DFT results

When a free-standing (111) film of 8 cation layers cut from polar orthorhombic (Pca21) Hf0.5Zr0.5O2 (polar axis c, Hf and Zr in alternate planes, with 4 × (O replaced by 2 F) on each face per 45 Å² cell) is calculated with LDA on r²SCAN+rVV10 geometries (remark: not checked against measurements; includes the effect of the field from its faces' net charge), the excess energy per surface area (mean of both faces, relative to the crystal and free HF and H2O at 0 K) is -0.848 J/m², the energy relative to the bulk monoclinic (P21/c) phase and free HF and H2O at 0 K is -106.8 meV per cation and the energy change from the bare film (per O replaced by 2 F, taking up HF and giving off H2O, negative if favorable) is -1.793 eV.
We ran r²SCAN+rVV10 on a vacuum-separated ZrO₂ (001) slab containing 4 cation planes and constructed from the non-centrosymmetric orthorhombic structure (space group Pca2_1) (polar direction c, O → 2 F exchanges at a density of 2 per 27 Å² per surface, face signs follow the as-cut polarization) (remark: not checked against measurements; the film left that phase as it relaxed, and what it became depends on the search) and found that its excess energy per surface area (mean of both faces, relative to the crystal and free HF and H2O at 0 K) is -1.430 J/m², its energy relative to the bulk monoclinic (P21/c) phase and free HF and H2O at 0 K is -560.9 meV per cation and its vacuum level at the polarization's positive face minus that at its negative face is 0.00 eV.
When the 4-cation-layer unsupported (101) slab of polar Pmn2_1 HfO₂ (bare slab, face polarity assigned from the unrelaxed cut, indices in the 3.4 × 5.1 × 3.8 Å basis) is calculated with LDA on r²SCAN+rVV10 geometries (remark: not checked against measurements; the film left that phase as it relaxed, and what it became depends on the search), the excess energy per surface area (mean of both faces, relative to the crystal) is 1.701 J/m², the energy relative to the bulk monoclinic (P21/c) phase is 794.7 meV per cation and the vacuum level at the polarization's positive face minus that at its negative face is 0.00 eV.